First-principles data

## SiO$_2$/Si(001) stack (structure 2), O vacancy (charge 0; 5.2 Å into the amorphous SiO2 from the interface; nearest its centre are Si at 1.2 Å, Si at 1.4 Å and O at 2.2 Å) in a stack
PBEsol on HSE06 geometries results
remark: atoms' shifts narrowly missed their lab check; one small model of the interface
defect-induced Si 2p core-level binding-energy shift without final-state effects, for an individual atom 3.8 Å from the defect centre: 0.03 eV
defect-induced O 1s core-level binding-energy shift without final-state effects, for an individual atom 3.9 Å from the defect centre: -0.03 eV
defect-induced Si 2p core-level binding-energy shift without final-state effects, for an individual atom 3.9 Å from the defect centre: 0.00 eV

## SiO$_2$ layer on the 4H-SiC(1$\bar{1}$00) surface, Si dangling bond (backed by three C) with added F (charge 0; 0.3 Å into the amorphous SiO2 from the interface; nearest its centre are F at 0.8 Å, Si at 0.8 Å and C at 2.2 Å) in a stack
PBEsol on HSE06 geometries results
remark: atoms' shifts narrowly missed their lab check; one small model of the interface
defect-induced Si 2p BE shift without final-state effects (mean of 3 atoms 3.1 Å from the defect center, higher signed value of the 2 site types there): 0.02 eV
mean initial-state O 1s core-electron binding energy shift (ΔCEBE) induced by the defect on 2 atoms lying 3.2 Å from its centre: -0.03 eV
defect-induced Si 2p core-level binding-energy shift without final-state effects, for an individual atom 3.2 Å from the defect centre: 0.04 eV
defect-induced O 1s core-level binding-energy shift without final-state effects, for an individual atom 3.4 Å from the defect centre: -0.02 eV
mean initial-state Si 2p core-electron binding energy shift (ΔCEBE) induced by the defect on 3 atoms lying 3.6 Å from its centre: 0.03 eV
defect-induced Si 2p core-level binding-energy shift without final-state effects, for an individual atom 3.7 Å from the defect centre: 0.06 eV